HfW3O8 (C2/m) by LAK → density of states N(E) averaged over approximately E_F ± 0.4 eV 0.400 states/eV per atom
Be3Cu (C2/m) by LDA → density of states N(E) averaged over approximately E_F ± 0.4 eV 0.159 states/eV per atom